ωB97X-D3(BJ) run on gaseous MoO2I2⁻, doublet, anion of: diiododioxomolybdenum finished: Mo-O distance (center to ligand) = 1.696 Å, Mo-I distance (center to ligand) = 2.669 Å, I-Mo-I angle = 97 degrees, I-Mo-O angle = 110 degrees, O-Mo-O angle = 117 degrees
a collision-limit estimate on PBE0-D3(BJ) with Lindemann falloff run on gas-phase reaction Al(dmap)I2 → Al(CH3NCH2CH(CH3)O)I2 + CH3, dmap: 1-dimethylamino-2-propoxide (remark: not checked against measurements) finished: log10 of an upper bound on the rate constant in s⁻¹ (300 °C, in 100 Pa of N2) = -8.4
r²SCAN run on amorphous ternary oxide containing indium and gallium in a mole ratio of 3 to 1, In atom (neighbours O at 2.12, 2.13, 2.22, 2.27 and 2.44 Å; H at 1.88 Å; nearest metal In at 3.14 Å; 1.88 Å from the defect) at an O vacancy holding one H (charge +1; as H on metal; the missing O was bonded to 4 In; nearest metals In at 2.0 Å, In at 2.4 Å, In at 2.5 Å, In at 2.6 Å and In at 3.2 Å) (remark: not checked against measurements; a learned potential made the glass; without the cell's charged background, about 0.2 eV higher per unit of positive charge; with the core hole its sign may differ) finished: initial-state In 1s binding-energy shift (relative to its element's mean in the defect-free film) = 0.36 eV, initial-state In 1s binding-energy shift (relative to the same atom without the defect) = 0.09 eV
HSE run on HZO (No. 7), aluminum-nitrogen pair (Al_Zr–N_O), ordered alloy, lowest-energy configuration for each charge state (remark: the supercell may bias an open shell's anisotropy; not checked against measurements) finished: slope of the formation energy with tensile biaxial strain in the (001) plane (charge +1, Fermi level at the valence band top) = -7 meV/%, slope of the formation energy with tensile strain under uniaxial stress along [100] (charge +1, Fermi level at the valence band top) = -1 meV/%
PBE0-D3(BJ)//ωB97X-D3(BJ) run on protonolysis reaction Al(CH3)2Cl(g) + CH3OH(g) → Al(CH3O)(CH3)2(g) + HCl(g) finished: reaction enthalpy at 298 K = 33.5 kJ/mol
transition-state theory on rev-vdW-DF2//r²SCAN+rVV10 run on clean TiN (100) facet, reaction Mo(NtBu)2(NMe2)2 → Mo(NtBu)2(NMe2)* + NMe2* (Mo(NtBu)2(NMe2)2 = bis(tert-butylimido)bis(dimethylamido)molybdenum) at a full inhibitor layer of acetylacetone (enol) (bound by Hacac → C5H7O2* + ½ H2; 3.4 per nm²), less one molecule per cell,, surface cell area 1.78 nm², p = 10 Pa (remark: not checked against measurements; a product has no bond to the surface, and might desorb; an unconfirmed saddle; with estimated vibrations) finished: log10 of the net rate per site in s⁻¹, ignoring competing reactions (150 °C) = -30.6, log10 of the net rate per site in s⁻¹, ignoring competing reactions (250 °C) = -26.1, log10 of the net rate per site in s⁻¹, ignoring competing reactions (350 °C) = -23.1
HSE run on boron carbide (No. 8), chromium interstitial defect (remark: a lower state may be missing; less sure for a partly filled d or f shell; the host's gap may be too narrow; this method missed its lab check) finished: transition level above valence band (-1/-2) = 3.28 eV, transition level below conduction band (-1/-2) = 0.52 eV
r²SCAN run on amorphous indium gallium zinc oxide with an atomic ratio of In:Ga:Zn = 2:2:1, O atom (bonded to 2 In and 1 Ga; 3.74 Å from the defect) at interstitial H (charge -1; as H on metal; nearest metals In at 1.9 Å, In at 1.9 Å, Zn at 3.0 Å, Ga at 3.3 Å and In at 3.4 Å) (remark: such values missed their lab check; a learned potential made the glass; usually not the lowest form at this charge) finished: quadrupole coupling C_Q of ¹⁷O = 3.99 MHz, field-gradient asymmetry η = 0.74
rev-vdW-DF2 + harmonic transition-state theory run on N out-diffusion at the Al/Sc-terminated Al3Sc(111) surface, 1.1 N atoms/nm², from the most stable subsurface site within 2.15 Å of the surface to the most stable surface site (remark: not checked against measurements) finished: log10 of the rate constant in s⁻¹ (200 °C) = 7.9, log10 of the rate constant in s⁻¹ (300 °C) = 8.8, log10 of the rate constant in s⁻¹ (400 °C) = 9.4
transition-state theory on r²SCAN+rVV10 run on hydroxylated monoclinic HfO2(-111), with 2.3 terminal OH and 2.3 bridging OH per nm², reaction O-Hf(C5H5)(NMe2)2* + O3 → O-Hf(C5H5)(NMe2)(NMeCH2-OOOH)* (oxidant's insertion; following O-H* + HfCp(NMe2)3 → O-Hf(C5H5)(NMe2)2* + HNMe2; the grafted Hf is bonded to two O of the surface), 1.31 nm² cell (remark: not checked against measurements; a barrierless path may exist; a higher saddle may lie on the way; one determinant describes ozone poorly) finished: log10 of the rate of crossing the barrier in s⁻¹ (from the gas at 1 Torr, per free site, 400 °C) = 3.9
ωB97M-V//r²SCAN+rVV10 run on a-SiO2 slab with 4.1 surface OH per nm², reaction [C2F3O2]* + Ru(tmm)(CO)3 → [C2F3O2]Ru(tmm)(CO)2* + CO (Ru(tmm)(CO)3 = tricarbonyl(trimethylenemethane)ruthenium) at a full inhibitor layer of CF3COOH (bound by CF3COOH + OH* → C2O2F3* + H2O; 3.4 per nm²), supercell area of 1.45 nm² (remark: not checked against measurements; an unconfirmed saddle; one patch of a glass that a learned potential made; the slab has a lower form) finished: transition-state energy (relative to the separated reactants) = 1.17 eV, activation barrier (from the adsorbed state) = 1.79 eV
transition-state theory on rev-vdW-DF2//r²SCAN+rVV10 run on bare Cu(111), reaction HfCp(NMe2)3 → C11H22HfN3* + H* (by C-H scission; HfCp(NMe2)3 = (cyclopentadienyl)tris(dimethylamido)hafnium) at a full inhibitor layer of 1-octanethiol (bound by OctSH → C8H17S* + ½ H2; 6.1 per nm²), 1.48 nm² cell, gas at 10 Pa (remark: not checked against measurements; a structure isn't fully relaxed; a surface atom is drawn up, over an unknown barrier; from a constrained structure, not a true saddle; its electronic state is in doubt; with estimated vibrations) finished: log10 of the rate constant of the reaction from the adsorbed state in s⁻¹ (250 °C) = -30.1